DFT results

Q: What does DFT-r2SCAN give for an In atom (with a share of the trapped electrons; neighbours O at 2.11, 2.13, 2.23, 2.31 and 2.38 Å; nearest metal Ga at 2.78 Å; 1.95 Å from the defect) at an O vacancy (charge 0; the missing O was bonded to 2 In and 1 Ga; nearest metals Ga at 1.6 Å, In at 2.0 Å, In at 2.6 Å, In at 2.9 Å and In at 3.7 Å) in a-InGaO (In:Ga = 3:1) (remark: not checked against measurements; a learned potential made the glass; with the core hole its sign may differ)?
A: The initial-state In 1s binding-energy shift (relative to its element's mean in the defect-free film) is 0.13 eV and the initial-state In 1s binding-energy shift (relative to the same atom without the defect) is 0.20 eV.

Q: What does r2SCAN ΔSCF on r2SCAN+rVV10 geometries give for an O atom (bonded to H and C, and to Ti of the surface) of intact adsorbed HCOOH on pristine C54 TiSi2(001) (adsorption density 0.64 nm⁻²) (remark: its lab check passed, but had no case like this; the thin slab distorts; the surface is metastable, as it has a lower form)?
A: The core-level O 1s binding energy (from the Fermi level, calibrated to one measured line) is 533.99 eV.

Task: estimate the HSE06 on r2SCAN geometries result for an O atom (bonded to 2 In and 1 Zn at 1.93 to 2.06 Å) in amorphous InGaZnO4 of low density (4.75 g/cm³) (defect-free, quenched sample 4) (remark: such values missed their lab check; a learned potential made the glass).
Answer: quadrupole coupling C_Q of ¹⁷O 5.91 MHz

Q: What does scalar-relativistic r2SCAN give for an isolated pair of neutral Cl and Ar atoms (lowest electronic state found, positive if the Ar end is positive)?
A: The dipole moment (0.45 Å apart) is 2.48 D, the dipole moment (0.5 Å apart) is 1.72 D, the dipole moment (0.6 Å apart) is 1.21 D, the dipole moment (0.7 Å apart) is 0.80 D, the dipole moment (0.8 Å apart) is 0.67 D and the dipole moment (0.9 Å apart) is 0.68 D.

Task: estimate the r2SCAN ΔSCF on HSE06 geometries result for a Si atom (bonded to 4 Si at 2.36 to 2.52 Å; 3.5 Å from the defect's centre; 8.5 Å into the Si from the interface) at a Si vacancy (charge 0; 6.7 Å into the Si from the interface) in a stack of SiO2 on (110)-oriented Si (remark: atoms' shifts narrowly missed their lab check; one small model of the interface; the frozen core made Si's shifts 12% too large in test molecules).
Answer: core-level Si 2p binding-energy shift (relative to the same atom without the defect) 0.15 eV

Q: What does rev-vdW-DF2//r2SCAN+rVV10 give for a neutral Sb atom on Si's site in clean Si(001) (2×1) with two atomic layers of Ge on top (cell cross-section 2.36 nm² parallel to the surface) (remark: r2SCAN+rVV10 missed its lab check; includes a rearrangement of the surface; may include the trapping of the dopant's carrier)?
A: The segregation energy from the ninth atomic layer to the third atomic layer (under a dimer row) (negative if favourable) is -0.44 eV.

Q: What does DFT-HSE06 give for C on O's site next to Mg on Si's site in α-quartz SiO2 in P3221 (charge 0, spin 1, about C1 symmetry, nucleus: Mg with 4 O at 1.84 to 2.21 Å, part of the defect, 2.84 Å from the atom with the most spin) (remark: the ground state is unsure; the isotropic part lacks core polarization)?
A: The isotropic ²⁵Mg hyperfine coupling a is -1.39 MHz and the axial ²⁵Mg hyperfine coupling b (A∥ = a + 2b) is -0.21 MHz.

Q: What does r2SCAN+rVV10 give for monoclinic (P21/c) ZrO2 with Y on 3.12% of cation sites and F on 1.56% of anion sites (fully relaxed, single Zr31YO63F SQS)?
A: The effective coordination number of F is 2.9 and the mean bond length of F is 2.203 Å.

Task: estimate the DFT-HSE06 result for the Zr vacancy (V_Zr) in ordered Hf0.5Zr0.5O2 in Pc, no. 7 (polar orthorhombic phase, Hf and Zr in alternate (001) planes, charge -3, spin 1/2, about C1 symmetry, nucleus: Zr with 7 O at 2.03 to 2.28 Å, 3.2 Å from the atom with the most spin) (remark: this charge is never the stable one; the isotropic part is numerically unsure by about 3 MHz; the isotropic part lacks core polarization).
Answer: principal ⁹¹Zr hyperfine value (smallest in size) 1.52 MHz, principal ⁹¹Zr hyperfine value (middle in size) 1.87 MHz and principal ⁹¹Zr hyperfine value (largest in size) 2.05 MHz

Task: estimate the ωB97M-V//ωB97X-D3(BJ) result for the gas-phase reaction HF + Si(OCH3)(OSiH3)3 → Si(OH)(OSiH3)3 + CH3F (second reactant: a molecular model of a methoxy group; surface modeled: silica).
Answer: Eckart tunneling factor at the highest transition state (100 °C) 1.6, Eckart tunneling factor at the highest transition state (200 °C) 1.3, Eckart tunneling factor at the highest transition state (300 °C) 1.2 and Eckart tunneling factor at the highest transition state (400 °C) 1.1

Task: estimate the ωB97M-V//ωB97X-D3(BJ) result for the gas-phase dissociation Ti(MeCp)I3⁻ → Ti(MeCp)I2⁻ + I (remark: not checked against measurements; far from the other functionals).
Answer: dissociation energy at 0 K 2.77 eV

Task: estimate the DFT-r2SCAN result for an O atom (bonded to 3 In; 3.61 Å from the defect) at an O vacancy holding two H (charge +2; as one H on metal and a hydroxyl; the missing O was bonded to 4 In; nearest metals In at 2.1 Å, In at 2.2 Å, In at 2.7 Å, In at 3.1 Å and In at 3.5 Å) in a-InZnO (In:Zn = 2:1) (remark: such values missed their lab check; a learned potential made the glass).
Answer: quadrupole coupling C_Q of ¹⁷O 2.10 MHz and field-gradient asymmetry η 0.74

Q: What does DFT-HSE06 give for H_i close to the Si(001)–Si4O5N2 boundary (depth 5.5 Å in Si (interface 1), bonded to 2 Si in charge state +1 and to 1 Si in charge state -1) (remark: one site in one model)?
A: The net spin moment (charge state +1) is 0.00 μB, the length of the H atom's shortest bond, to Si (charge state +1) is 1.608 Å and the intrinsic atomic orbital (IAO) charge of the H atom (charge state +1) is -0.12 e.

Q: What does rev-vdW-DF2 give for the sublimation 1/2 Mg2(dmamp)2(acac)2(s) → MgC11H21NO3(g) (P-1 molecular crystal with 1 formula unit in the primitive unit cell) (remark: this method missed its lab check on differences between like compounds)?
A: The change in zero-point energy on sublimation is -5.8 kJ/mol.

Q: What does PBEsol + defect scattering theory give for the Y self-interstitial (Y_i) in Al3 Y1 in P63/mmc, no. 194 (remark: not checked against measurements; a host atom left its site as it relaxed)?
A: The residual resistivity in the dilute limit (averaged over directions) is 45.8 μΩ cm per at.%.

Task: estimate the DFT-r2SCAN result for the clean, atomically smooth (111) surface of body-centered cubic molybdenum (primitive surface unit cell) (remark: not checked against measurements).
Answer: fraction of electrons reflected into another band 0.46

Q: What does DFT-r2SCAN give for an extra Ca atom in organosilicate glass (SiCOH) with one methyl group to each Si (charge 0, mean over cells' lowest sites) (remark: this method missed its lab check; the glass is a bond-switching model)?
A: The distance from Ca to its nearest atom is 2.11 Å.

Task: estimate the r2SCAN on r2SCAN+rVV10 geometries result for a surface O atom (bonded to 2 H and Hf; donating an H bond to O; 0.1 Å above the adsorbate-free surface's top heavy atom) beside intact adsorbed HfBr4 on hydroxylated (-111) face of monoclinic-phase HfO2 bearing 2.3 terminal and 2.3 bridging OH groups per square nanometer (adsorption density 0.76 nm⁻²) (remark: at best metastable, as a reacted form is lower; a bond of the surface opens).
Answer: Bader charge of O (ground state) -1.31 e and Bader charge of O (with the core hole, counting its charge) -0.89 e

Task: estimate the ωB97M-V/SMD//B3LYP-D4 result for the first transition state in the aqueous cleavage of the Ge-O bond of Ge(OH)3-OGe(OH)3 (a cluster model of GeO2) by HCl (3 further explicit waters, etchant at 1 mol/L, its parts already together, associative path; at this point: Ge-Cl forms).
Answer: Ge-O Wiberg bond order (bond to the leaving group) 0.70, intrinsic atomic orbital charge on the central Ge 1.71 e, intrinsic atomic orbital charge on the leaving O -0.93 e and Ge-Cl Wiberg bond order (forming bond) 0.23

Task: estimate the LC-ωPBE-D3(BJ)/SMD//B3LYP-D4 result for the aqueous cleavage of the Ge-Ge bond of Ge(GeH3)(OH)2-GeH3 (a cluster model of germanium) by water (helped by NH3) (3 further explicit waters, etchant at 1 mol/L, associative path) (remark: this method missed its lab check; ωB97M-V's barriers for Ge and SiGe are far above those from measured etch rates).
Answer: Gibbs energy barrier at 25 °C (largest rise from the reactants or any minimum reached first) 109.4 kJ/mol and log10 of the Eyring rate per bond in s⁻¹ (25 °C, 1 mol/L of etchant) -6.4

Task: estimate the ωB97M-V//ωB97X-D3(BJ) result for the gas-phase dissociative ionization e⁻ + SbH2(OEt) → SbH(OEt)⁺ + H + 2 e⁻ (remark: not checked against measurements).
Answer: thermochemical threshold energy at 0 K 10.35 eV

Q: What does PBE0-D3(BJ)//ωB97X-D3(BJ) give for the gas-phase dissociative ionization e⁻ + Al(CH2tBu)Cl2 → AlCl2⁺ + CH2tBu + 2 e⁻ (remark: not checked against measurements)?
A: The thermochemical threshold energy at 0 K is 11.23 eV.

Task: estimate the B3LYP-D4/C-PCM result for the second transition state in the aqueous oxidation of the Ge-Si bond of GeH2(OH)-SiH3 (a cluster model of SiGe) by H2O2 (3 further explicit waters, etchant at 1 mol/L, multistep oxidation; at this point: Ge-O forms, Ge-Si breaks, O-O breaks and 2 H transfers).
Answer: Ge-Si distance (bond to the leaving group) 2.754 Å, magnitude of the imaginary frequency 320 cm-1, Ge-O distance (forming bond) 2.649 Å and angle between the forming bond and the bond to the leaving group 37 degrees

Q: What does DFT-r2SCAN give for Ti diffusion by exchange with a vacancy in HfN (hafnium nitride) in Fm-3m, no. 225 (on the Hf sublattice, in a pair with one Hf vacancy) (remark: not checked against measurements)?
A: The solute-vacancy binding energy (positive if they attract) is 0.03 eV.